Simulation summary

| compound | symmetry | system | functional | remark | result |
|---|---|---|---|---|---|
| titanium trialuminide | I4/mmm | La substitutional on Ti (La_Ti) (site 2 of 2), dopant: La, 12.5% | vdW-DF3-opt1 | - | density of states within about 0.4 eV of the Fermi energy 0.401 states/eV per atom |
| Al6P5As | C2 | - | HSE06 | - | shear modulus (VRH average) 49.89 GPa; Hill-averaged Young's modulus 125.9 GPa; VRH Poisson's ratio 0.262; theoretical Vickers hardness (H_v, empirical model) 7.533 GPa; longitudinal wave velocity of the polycrystalline aggregate 7.723 km/s; isotropic aggregate V_S 4.386 km/s |
| Ba2Au3Sn4As | P-4m2 | - | r2SCAN | - | lattice parameter a 4.969 Å; c-axis lattice parameter 10.81 Å |
| ScZr6N8 | Fm-3m | - | r2SCAN+D3(BJ)-ATM | doubtful | density of states within about 0.4 eV of the Fermi energy 0.166 states/eV per atom |